Formula	Symmetry	Method	Result
Nb5N6	P6_3/mcm, No. 193	revTPSS	crystallographic density Dx 7.49 g cm⁻³; Fermi-level density of states 0.41 per eV per atom
Cu2IrGa	P4/mmm	DFT-r2SCAN	crystallographic density Dx 12.63 g cm⁻³; signed distance to the hull of all other phases (positive above) 13 meV per atom; energy of cohesion 4.64 eV/atom; Fermi-level density of states 0.25 per eV per atom